Calculated properties

formula & symmetry & case & method & remark & result \\
\hline
CsCl-type CsH & Pm-3m & (110) surface, 10.5 Å film & GGA-PBEsol & doubtful: the cell, or its vacuum, may be too small for this result & conduction band minimum below the vacuum level 0.72 eV \\
ZrTaN3 & Pnma & (001) surface, 12.0 Å film & HSE & - & VBM depth below vacuum 5.58 eV \\